breaking of the zinc–oxygen bond by aqueous H$_2$PO$_4$⁻ in the Zn(OH)(H$_2$O)$_2$–OZn(OH)(H$_2$O)$_2$ cluster model of indium, gallium, zinc or tin oxide (for example IGZO or ITO), 3 further explicit waters, etchant at 1 mol/L, a path on which the metal first binds the new group; r2SCAN-D4/SMD//B3LYP-D4 (remark: this method missed its lab check; the metal has fewer neighbors than in many solids, so may react far more easily than its film; the metal may hold too few waters; ωB97M-V's barriers on metals are below measured ones; forms with a further bridge, which can be much lower, were left out); Gibbs energy barrier at 25 °C (largest rise from the reactants or any minimum reached first): 18.5 kJ/mol; log10 of the Eyring rate per bond in s⁻¹ (25 °C, 1 mol/L of etchant): 9.6
the aqueous cleavage of the Hf-O bond of HfF3-OSi(OH)3 (a cluster model of a silicate of Hf) by HF, 3 further explicit waters, etchant at 1 mol/L, an alternative to the lowest path found, a path on which the metal first binds the new group; ωB97M-V/SMD//B3LYP-D4 (remark: this method missed its lab check; the metal has fewer neighbors than in many solids, so may react far more easily than its film; the metal may hold too few waters; ωB97M-V's barriers on metals are below measured ones; forms with a further bridge, which can be much lower, were left out); Gibbs energy barrier at 25 °C (largest rise from the reactants or any minimum reached first): 43.6 kJ/mol
aqueous cleavage of the Si-H bond of SiH$_3$-H by OH⁻ with N(CH$_3$)$_4$⁺, 3 further explicit waters, etchant at 1 mol/L, its parts already together, associative path; LC-ωPBE-D3(BJ)/SMD//B3LYP-D4 (remark: this method missed its lab check; rough, as its top isn't a saddle); Gibbs energy barrier at 25 °C (largest rise from the reactants or any minimum reached first): 49.5 kJ/mol; log10 of the Eyring rate per bond in s⁻¹ (25 °C, 1 mol/L of preassociated etchant): 4.1
Si–N bond scission by aqueous HF/CH3COOH in the SiN_x model cluster Si(NH$_2$)$_2$(OH)-NHSiH$_3$, 3 further explicit waters, etchant at 1 mol/L, its parts already together, associative path; PBE0-D3(BJ)/SMD//B3LYP-D4 (remark: this method missed its lab check; probably overstates the barrier, as another protonated group would leave first; ωB97M-V's Si-N barriers are far below those from measured etch rates); Gibbs energy barrier at 25 °C (largest rise from the reactants or any minimum reached first): 26.0 kJ/mol; log10 of the Eyring rate per bond in s⁻¹ (25 °C, 1 mol/L of preassociated etchant): 8.2